DFT results

Calculations on a (11-20)-oriented surface of CdPbTe2 (R-3m, No. 166) (4.5 Å thick layer) with PBE yield a surface energy of 0.10 J/m².
With PBE, we obtain for a (001)-oriented surface of MoW2Si6 (C2/m, No. 12) (17.9 Å thick layer) a surface energy of 2.72 J/m².
Calculations on a (110)-oriented surface of B2 TiRu (Pm-3m, No. 221) (13.1 Å thick layer) with PBE yield a surface energy of 2.56 J/m².
Calculations on a (001)-oriented surface of SnZnSb2 (P-4m2, No. 115) (9.4 Å thick layer) with MACE-MPA-0 (machine-learned potential) yield a surface energy of 0.11 J/m².
With LDA, we obtain for the (100) surface of NbMoAs2 (Imm2) (8.3 Å film) a surface energy of 2.33 J/m².
Calculations on a (001)-oriented surface of face-centered cubic Pd (3.9 Å thick layer) with PBE (remark: doubtful: it includes the strain energy of another functional's geometry) yield a surface energy of 1.52 J/m². In the lab, Pd (fcc, Fm-3m) shows a mean surface energy of 2.1 J/m².
Calculations on the (010) surface of NbPt2 (Immm) (4.0 Å film) with PET-OMAD-S (machine-learned potential) yield a surface energy of 2.81 J/m².
With LDA, we obtain for the (11-20) surface of Cu2InGaO4 (P-3m1) (4.7 Å film) (remark: doubtful: it includes the strain energy of another functional's geometry) a surface energy of 1.11 J/m².
Calculations on the (110) surface of Li2AgGe (Fm-3m) (8.7 Å film) with PET-OMat-S (machine-learned potential) yield a surface energy of 0.56 J/m².
With PBE, we obtain for a (100)-oriented surface of AlPO4 (I-4, No. 82) (5.1 Å thick layer) (remark: doubtful: it includes the strain energy of another functional's geometry) a surface energy of 0.55 J/m².
Calculations on the (10-10) surface of NiAl (R-3m) (4.7 Å film) with PET-OMat-S (machine-learned potential) yield a surface energy of 1.42 J/m².
With PBEsol, we obtain for a (110)-oriented surface of Nb (Im-3m, No. 229) (13.9 Å thick layer) a surface energy of 2.32 J/m². Experiment gives Nb (Im-3m) a mean surface energy of 2.1 J/m² (high temperature, near melting point).
With LDA, we obtain for a (10-10)-oriented surface of wurtzite MgO (P63mc, No. 186) (5.7 Å thick layer) (remark: doubtful: it includes the strain energy of another functional's geometry) a surface energy of 1.50 J/m². Experimentally, MgO (Fm-3m) has a mean surface energy of 1 J/m² (298 K, in vacuum or inert gas).
With EAM (force field), we obtain for a (100)-oriented surface of h-Al2Ti (7.9 Å thick layer) a surface energy of 1.02 J/m².
With PBE, we obtain for a (11-20)-oriented surface of ordered ZnS0.5Se0.5 (P3m1, No. 156) (5.9 Å thick layer) a surface energy of 0.32 J/m².
With PBEsol, we obtain for a (11-20)-oriented surface of Al6NiCoRu (P3m1, No. 156) (8.1 Å thick layer) a surface energy of 1.62 J/m².
With PBEsol, we obtain for a (111)-oriented surface of atokite (SnPd3) (13.8 Å thick layer) a surface energy of 1.43 J/m².
Calculations on a (001)-oriented surface of TiGeSi (C2/c, No. 15) (10.7 Å thick layer) with PBEsol (remark: doubtful: it includes the strain energy of another functional's geometry) yield a surface energy of 1.90 J/m².
Calculations on a (111)-oriented surface of W (Pm-3n, No. 223) (6.9 Å thick layer) with r2SCAN (remark: doubtful: it includes the strain energy of another functional's geometry) yield a surface energy of 3.87 J/m². Measurements on W (Im-3m) find a mean surface energy of 2.9 J/m² (crystal-vapor).
With r2SCAN, we obtain for a (100)-oriented surface of tetragonal Al3Zr (8.0 Å thick layer) a surface energy of 1.82 J/m².
Calculations on a (11-20)-oriented surface of ordered In0.5Ga0.5P (P3m1, No. 156) (8.1 Å thick layer) with PET-OMat-S (machine-learned potential) yield a surface energy of 0.52 J/m².
With MEAM (force field), we obtain for a (001)-oriented surface of face-centered cubic Ir (11.5 Å thick layer) a surface energy of 2.91 J/m².
Calculations on a (110)-oriented surface of anatase TiO2 (6.7 Å thick layer) with PBE+U (remark: doubtful: it includes the strain energy of another functional's geometry) yield a surface energy of 1.48 J/m². Experimentally, TiO2 (anatase, I41/amd) has a mean surface energy of 0.74 J/m² (anhydrous surface).
With r2SCAN, we obtain for a (001)-oriented surface of cotunnite HfO2 (9.8 Å thick layer) a surface energy of 1.23 J/m².